Calculated properties

| Formula | System | Method | Remark | Quadrupole coupling C_Q of ¹⁷O [MHz] |
|---|---|---|---|---|
| InGaZnO₄ (amorphous, low density, 4.75 g/cm³) | O atom (bonded to 1 In, 1 Ga and 1 Zn; 2.72 Å from the defect) at interstitial H (charge -1; as a hydroxyl; nearest metals Ga at 2.4 Å, Zn at 2.6 Å, In at 2.8 Å, Zn at 3.3 Å and Zn at 3.4 Å) | LAK on r2SCAN geometries | such values missed their lab check; a learned potential made the glass; metals trap two of the electrons, and in HSE06 such forms are almost never as stable as charge +1; includes a lasting rearrangement of the glass | 4.80 |